Computed values

Within DFT (PBEsol), the KCrS2 (11-20) surface [No. 166] (film thickness 7.2 Å) is found to have a valence band maximum below the vacuum level of 3.26 eV.
Within DFT (PBE), GaAl4P3As2 [No. 44] is found to have a polycrystalline P-wave velocity of 6.497 km s⁻¹, a polycrystalline shear wave velocity of 3.739 km s⁻¹ and a Debye temperature (elastic) of 441.8 K.